Simulation summary

formula, case, theory, remark, result
clean Ru(0001), "reaction Ru(PhEt)(Et-chd) → Ru(PhEt)* + Et-chd* (Ru(PhEt)(Et-chd) = (1-ethyl-1,4-cyclohexadiene)(ethylbenzene)ruthenium) at a full inhibitor layer of (dimethylamino)trimethylsilane (bound by SiMe3(NMe2) → SiC5H14N* + ½ H2; 1.9 per nm²), less one molecule per cell,, 1.57 nm² cell, gas at 10 Pa", transition-state theory on r²SCAN+rVV10, "not checked against measurements; from a constrained structure, not a true saddle; the inhibitors move aside, over an unknown barrier; with estimated vibrations", "Arrhenius activation energy of the reaction from the adsorbed state (250 °C) 0.70 eV; log10 of the prefactor of the reaction from the adsorbed state in s⁻¹ (250 °C) 13.1; log10 of the rate constant of the reaction from the adsorbed state in s⁻¹ (250 °C) 6.3; log10 of the reverse rate constant in s⁻¹ (250 °C) 7.9; log10 of the forward rate per site in s⁻¹, ignoring the reverse reaction (250 °C) 4.1"
a-InGaZnO (In:Ga:Zn = 3:2:1), "In atom (neighbours O at 2.08, 2.16, 2.18, 2.18 and 2.28 Å; H at 1.94 Å; nearest metal Ga at 3.09 Å; 1.94 Å from the defect) at an O vacancy holding one H (charge -1; as H on metal; the missing O was bonded to 3 In and 1 Ga; nearest metals Ga at 2.0 Å, In at 2.3 Å, In at 2.3 Å, In at 2.8 Å and Zn at 3.5 Å)", LAK ΔSCF on r²SCAN geometries, "not checked against measurements; a learned potential made the glass; it may ionize in a larger cell; metals trap two of the electrons, and in HSE06 such forms are almost never as stable as charge +1; includes a lasting rearrangement of the glass; without the cell's charged background, about 0.2 eV higher per unit of positive charge", core-level In 3d binding-energy shift (relative to its element's mean in the defect-free film) -0.21 eV
"dried amorphous SiO₂ substrate with exposed, strained silicon sites and 1.4 × 10¹⁴ free OH groups per cm²", "Ta atom (in C8H24N4Ta; bonded to 4 N, and to O of the surface) of reacted Ta(NMe2)5 (split into C8H24N4Ta (on O) and C2H6N (on Si)), coverage 0.69 per nm²", HSE06 ΔSCF on r²SCAN+rVV10 geometries, "its lab check passed, but had no case like this; one small patch, and a learned potential made the glass; the surface is metastable, as it has a lower form; its calibration, in a metal, may not carry over; other products may be lower; less sure for a transition metal in a compound", "core-level Ta 4f7/2 binding energy (from the vacuum level of the adsorbate-free surface, calibrated to one measured line) 30.17 eV"
Cl-passivated Ge(111) (one Cl per top-layer Ge), "recoil ejection of Cl from the surface, kick along the outward normal to the Cl atom, which has 1 Cl-Ge bond to the surface and is outermost, 1.25 nm² cell at 0 K", r²SCAN molecular dynamics, "this method missed its lab check on differences between elements' cohesive energies; from the kinematics of one elastic head-on hit from behind, so not a sputtering threshold", minimum He ion energy to give the threshold recoil 10.7 eV; minimum Ne ion energy to give the threshold recoil 4.21 eV; minimum Ar ion energy to give the threshold recoil 3.91 eV; minimum Kr ion energy to give the threshold recoil 4.66 eV; minimum Xe ion energy to give the threshold recoil 5.81 eV; minimum electron energy to give the threshold recoil 59.4 keV
Cr(CO)₆(cr), "molecular crystal, space group Pnma, 4 formula units per primitive cell", rev-vdW-DF2, "this method missed its lab check on differences between like compounds; probably too high, as the crystal has no thermal expansion or disorder", sublimation entropy at 298 K and 1 bar 192 J/(mol K)
"non-polar orthorhombic (Pbcn) HfO2 with Ce on 6.25% of the cation sites, with the dopants filling adjacent cation planes in turn, normal to the polar phase's b axis", "stress-free, Hf30Ce2O64 cell", r2SCAN, not checked against measurements, energy relative to the polar Pca21 phase 22.4 meV per formula unit
"P42/nmc-phase Hf₀.₅Zr₀.₅O₂ with 3.12% Y and 3.12% Gd cation substitution, compensated by vacancies on 1.56% of the O sites", "stress-free, one quasi-random Hf15Zr15YGdO63 cell", HSE06 on r²SCAN+rVV10 geometries, not checked against measurements; 4f levels left out, highest filled level relative to the polar Pca21 phase's (aligned at the anions) -0.11 eV; lowest empty level relative to the polar Pca21 phase's (aligned at the anions) 0.83 eV
a-InGaZnO (In:Ga:Zn = 10:1:1), "In atom (neighbours O at 2.19, 2.20, 2.24, 2.24 and 2.24 Å; H at 1.85 Å; nearest metal In at 3.28 Å; 1.85 Å from the defect) at interstitial H (charge -1; as H on metal; nearest metals In at 1.9 Å, In at 2.3 Å, In at 2.9 Å, Ga at 3.1 Å and Ga at 3.4 Å)", r²SCAN ΔSCF, "not checked against measurements; a learned potential made the glass; usually not the lowest form at this charge; without the cell's charged background, about 0.2 eV higher per unit of positive charge", core-level In 3d binding-energy shift (relative to its element's mean in the defect-free film) -0.04 eV